First-principles data

compound & symmetry & case & theory & result \\
\hline
Sc₄Ir₇Ge₆ & Im3̄m & W-for-Sc substitution, 1 in 8 & HSE & DOS within ~0.4 eV of E_F 0.312 states/eV per atom \\
NbCrNi14 & P4/mmm & neutral Nb-on-Ni antisite (site 5 of 5), 32-atom cell & r²SCAN & DOS within ~0.4 eV of E_F 1.061 states/eV per atom; spin polarisation in the vicinity of the Fermi level -26.15 %; largest local spin magnetic moment μ_spin 2.632 Bohr magnetons \\